First-principles data

formula	space group	system	method	computed E_gap [eV]	measured
At1 C2 Ca2(010) slab	No. 15	4.2 Å film	HSE06 hybrid DFT	0.00	-
Bi1 O4 Y1(001) slab	No. 13	8.2 Å film	HISS	3.45	-
Br6 Cd1 Sb1 Tl1(11-20) slab	No. 149	14.3 Å film	HISS	4.04	-
Al2Mo5	R-3m	-	HSEsol	0.00	-
Cu2 Pd1 Si1	No. 69	-	HSE06 hybrid DFT	0.00	-
Ag2 Te3(001) slab	No. 71	5.0 Å film	HISS	0.00	-
Ag2 Al1 Sc2(110) slab	No. 65	12.6 Å film	DFT (PBEsol)	0.00	-
beta-ZrSi	Cmcm	(100) surface, 11.2 Å film	r2SCAN+D3(BJ)-ATM	0.00	bulk ZrSi (B27, Pnma): band gap = 0 eV (metallic, no gap)
Co1 La2 O12 Sr2 Te2	No. 148	-	PBEsol+SOC	0.30	-
S3 Sc2	No. 164	freestanding sheet, 3 layers	evGW0@r2SCAN	3.60	bulk S3 Sc2 (Fddd): band gap = 2.8 eV
Ca2 H1 N1	No. 227	-	DSH	2.92	-
Fe2 Si4 Zr3(010) slab	No. 12	3.9 Å film	HISS	0.00	-
Al1 Ba2 Pt1(11-20) slab	No. 160	4.4 Å film	DFT (PBEsol)	0.00	-
Mo1 Ta2 W9(10-10) slab	No. 164	11.6 Å film	HSE06 hybrid DFT	0.00	-
Z-phase TaCrN	-	-	HSEsol	0.00	-
Ag4 Ge2 La3 Sn2(110) slab	No. 12	19.4 Å film	HSEsol	0.00	-
B2CS	I-42d	(110) surface, 8.8 Å film	GW (G₀W₀@PBEsol)	1.84	-
Al1 La1 Pt4 Zn2(10-10) slab	No. 166	4.9 Å film	HSE06 hybrid DFT	0.00	-
Hf1 Po1(001) slab	No. 225	8.9 Å film	r2SCAN meta-GGA	0.00	-
Al2 Cu4 Ga1 In1 S8	No. 38	-	PBEsol+D3(BJ)	0.66	-
BaAu4As2	-	(100) film, about 12 Å thick (on the ordered crystal's own axes)	HSE06 hybrid DFT	0.00	-
Ga2 Mg1(110) slab	No. 139	8.6 Å film	GAM	0.00	-
In1 Pd2 Zr1	-	(110) slab, about 9 Å thick, with Mg for the outermost In	DFT (PBEsol)	0.00	-
Cu3Si	P63/mmc	(0001) surface, 4.1 Å film	HSE06 hybrid DFT	0.00	-
Au1 C1 Zr2	No. 63	-	HISS	0.00	-
Mg2 N3 Ta1	No. 12	-	HSE06 hybrid DFT	2.12	-
In1 La1 O3(010) slab	No. 11	8.2 Å film	TASK	4.07	-
GaB2P2Sb	P3m1	(11-20) surface, 5.4 Å film	DFT (PBEsol)	0.00	-
Au1 C2 K1(110) slab	No. 123	12.0 Å film	optB88-vdW	1.92	-
Au1 Mg3 Pd2 Y3	No. 189	-	HSE06 hybrid DFT	0.00	-
CrGe2	Pnma	(001) surface, 8.2 Å film	HSE06 hybrid DFT	0.00	-
Al4 Mo1 Ru1(100) slab	No. 65	4.5 Å film	DFT-LDA	0.00	-